Computed values

Formula	Space group	Case	Functional	Median energy of optical transitions [eV]
silica (SiO2)	P6_322	uniaxial strain ∥ [11-20]: -0.8%	TASK	17.24